| Formula | System | Functional | Remark | Result |
|---|---|---|---|---|
| amorphous In-Ga-Zn oxide (In:Ga:Zn = 5:1:6) | O atom (bonded to 2 In, 1 Ga and 1 Zn; 2.64 Å from the defect) at an O vacancy (charge 0; the missing O was bonded to 1 In, 1 Ga and 2 Zn; nearest metals Ga at 1.4 Å, Zn at 1.6 Å, Zn at 1.7 Å, In at 2.7 Å and Zn at 3.3 Å) | r2SCAN meta-GGA | such values missed their lab check; a learned potential made the glass | quadrupole coupling C_Q of ¹⁷O 3.47 MHz; field-gradient asymmetry η 0.61 |
| amorphous In-Ga-Zn oxide (In:Ga:Zn = 1:4:1) | O atom (bonded to 1 In and 2 Ga; 2.68 Å from the defect) at interstitial H (charge -1; as a hydroxyl; nearest metals Ga at 2.4 Å, Ga at 2.5 Å, In at 2.5 Å, Ga at 3.3 Å and Ga at 3.5 Å) | LAK on r2SCAN geometries | such values missed their lab check; a learned potential made the glass; the structure isn't a minimum in HSE06; metals trap two of the electrons, and in HSE06 such forms are almost never as stable as charge +1; includes a lasting rearrangement of the glass | quadrupole coupling C_Q of ¹⁷O 4.93 MHz |
| amorphous mixed oxide of indium, gallium and zinc in the atomic proportions 3:2:1 | O atom (bonded to 2 In, 1 Ga and 1 Zn at 1.90 to 2.28 Å) (the lower in coupling of 2 such), defect-free, quenched sample 5 | r2SCAN with semicore states | such values missed their lab check; a learned potential made the glass | quadrupole coupling C_Q of ¹⁷O -3.03 MHz |
| Ga-Zn-O in the amorphous phase (Ga:Zn at. ratio 5:1) | O atom (bonded to 2 Ga and 1 Zn; 2.98 Å from the defect) at interstitial H (charge -1; as a hydroxyl; nearest metals Ga at 2.4 Å, Ga at 2.5 Å, Ga at 2.6 Å, Ga at 3.1 Å and Ga at 3.2 Å) | HSE06 on r2SCAN geometries | such values missed their lab check; a learned potential made the glass; metals trap two of the electrons; includes a lasting rearrangement of the glass | quadrupole coupling C_Q of ¹⁷O 5.04 MHz |